{"formula": "pristine NiAl(110)", "case": "surface Ni atom (bonded to 6 Al and 4 Ni, and to C of the adsorbate; level with the adsorbate-free surface's top heavy atom; one of 2 alike) beside intact adsorbed W(CO)6, θ = 1.08 nm⁻²", "xc": "PBEsol ΔSCF on r²SCAN+rVV10 geometries", "remark": "its lab check passed, but had no case like this; at best metastable, as a reacted form is lower", "Ni 2p3/2 BE (vs. E_F, one-point calibration to experiment) [eV]": 853.53, "binding energy offset of the nickel 2p3/2 photoemission peak from the substrate's own peak [eV]": 0.66}
{"formula": "bare NiSi(010), in the setting Pnma, whose b is the shortest axis", "case": "surface Ni atom (bonded to H and 4 Si, and to B of the adsorbate; 0.2 Å above the adsorbate-free surface's top heavy atom) beside reacted B2H6 (split into B2H5 (on Ni and Si) and H (on Si)), coverage 0.89 per nm²", "xc": "PBEsol ΔSCF on r²SCAN+rVV10 geometries", "remark": "its lab check passed, but had no case like this; the thin slab distorts; the surface is metastable, as it has a lower form; its calibration, in a metal, may not carry over; other products may be lower", "Ni 2p3/2 BE (vs. E_F, one-point calibration to experiment) [eV]": 853.05}